Calculated properties

[HSE06] intermetallic Fe₃RuPt₄ (space group I4/mmm, No. 139) (remark: not the ground state; doubtful: the cell and its end members may not have kept one structure): energy of mixing from FePt and RuPt in the P4/mmm structure = -46.91 meV/atom